At the MACE-MPA-0 (machine-learned potential) level, CoCu [P3m1] (at 2 GPa) shows a volume of 11.3 Å³ per atom.
According to HSE, lutetium(III) fluoride (LuF<sub>3</sub>) [P6<sub>3</sub>/mmc, hexagonal] (on the lattice of NpF3) has a computed smallest direct gap of 8.776 eV.
At the SOGGA level, nickel(II) pyrovanadate (Ni<sub>2</sub>V<sub>2</sub>O<sub>7</sub>) [C2/c, monoclinic] (on the lattice of Zn2V2O7) shows a largest spin moment on one atom of 1.515 μB.
According to GW (G₀W₀@r2SCAN), Sr<sub>2</sub>TiPbO<sub>6</sub> [R3, rhombohedral] (on the lattice of Sr2ZrPbO6) has a computed band gap of 2.61 eV.
At the r2SCAN+D4 level, InAl4N2P3 [I-4m2] shows a density of states within about 0.2 eV of the Fermi level of 0.063 states/eV per atom.
According to r²SCAN, SnSeO [P3<sub>1</sub>, trigonal] has a mean electron effective mass of 0.28 electron masses.
At the HSE level, Ba2SrIn2As4 [C2/m] (+2.4% biaxial strain in the (001) plane) shows a longest distance from In to its first shell of neighbours of 2.866 Å and a strain normal to the (001) plane of -1.422 %.
According to r2SCAN+rVV10, CsZnBi [P4/nmm, tetragonal] (remark: doubtful: it includes the strain energy of another functional's geometry) has a formation energy of -0.35 eV per atom.
According to r²SCAN, Sr<sub>2</sub>FeMoSe<sub>6</sub> [Fm-3m, cubic] has a net magnetic moment of 0.60 μB per atom.
At the GGA-PBEsol level, Pd<sub>7</sub>Ni [Fm-3m, cubic] (spins alternating (001) planes) shows a density of states within about 0.4 eV of the Fermi level of 1.772 states/eV per atom, a largest spin moment on one atom of 0.760 μB and an energy relative to the ferromagnetic start of 68.20 meV per Ni atom.
According to GGA-PBEsol, CsTlHg<sub>2</sub>Sb<sub>2</sub> [P-3m1, trigonal] has a volume of 34.4 Å³ per atom.
At the PET-OMat-S (machine-learned potential) level, MgMn<sub>3</sub>Hg<sub>2</sub>Te<sub>6</sub> [C2, monoclinic] shows a lowest optical phonon at the zone centre (negative if imaginary) of 23.14 cm⁻¹.
At the HSE06+D3(BJ) level, C10H22 [P-1] (remark: doubtful) shows a hole mass (harmonic mean over directions) of 1.864 m_e.
According to AM05, rhombohedral double perovskite Ba<sub>2</sub>BiSbO<sub>6</sub> (-0.5% biaxial strain in the (0001) plane) has a computed smallest direct gap of 2.727 eV.
According to WC, KSc2NbO6 [R3] has a formation energy of -3.11 eV per atom.
At the DFT-LDA level, ordered PtS<sub>1.25</sub>Te<sub>0.75</sub> [Pm, monoclinic] (+3% shear strain between [100] and [010]) shows a computed band gap of 0.00 eV.